Task: estimate the r²SCAN+rVV10 result for Cr3TeBr4Cl3 (#156).
Answer: lead of parallel spins over the best other order -2 meV per magnetic atom

Q: What does r²SCAN+U+rVV10 give for TiMnRb2Cl6 (#12) (remark: the magnetic order is undecided)?
A: The lead of parallel spins over the best other order is -92 meV per magnetic atom.

Q: What does r²SCAN+U+rVV10 give for manganese(II) hydrogen carbonate (#15)?
A: The lead of parallel spins over the best other order is -4 meV per magnetic atom.

Q: What does r²SCAN+U give for Tc2Mo2Ba5O15 (#164)?
A: The lead of parallel spins over the best other order is -234 meV per magnetic atom.

Task: estimate the r2SCAN result for RuSbO4 (#109).
Answer: lead of parallel spins over the best other order -13 meV per magnetic atom

Q: What does r²SCAN+U give for Ag3Ni2F7 (Amm2)?
A: The lead of parallel spins over the best other order is -6 meV per magnetic atom.

Q: What does r2SCAN give for U3Rh4Ge4 (Immm)?
A: The lead of parallel spins over the best other order is -34.4 meV per magnetic atom.

Task: estimate the r²SCAN+rVV10 result for Ru2BaO6 (#22).
Answer: lead of parallel spins over the best other order -93 meV per magnetic atom

Task: estimate the r2SCAN result for TcOsInO6 (#113).
Answer: lead of parallel spins over the best other order -155 meV per magnetic atom

Task: estimate the r2SCAN result for NaSrFe2O6 (Fm-3m).
Answer: lead of parallel spins over the best other order 65 meV per magnetic atom

Task: estimate the r2SCAN result for Ni7Co2H (#162).
Answer: lead of parallel spins over the best other order 25 meV per magnetic atom

Q: What does r²SCAN+rVV10 give for Mn5N2H6Se5 (#44)?
A: The lead of parallel spins over the best other order is -303 meV per magnetic atom.

Task: estimate the r²SCAN+U result for manganese fluosilicate (#149).
Answer: lead of parallel spins over the best other order -1 meV per magnetic atom

Task: estimate the r2SCAN result for Be2Ir2U (#139).
Answer: lead of parallel spins over the best other order -24 meV per magnetic atom

Task: estimate the r2SCAN result for FeKP (#129).
Answer: lead of parallel spins over the best other order -241 meV per magnetic atom

Task: estimate the r²SCAN+U+rVV10 result for FeMn2Cl6 (#136).
Answer: lead of parallel spins over the best other order -36 meV per magnetic atom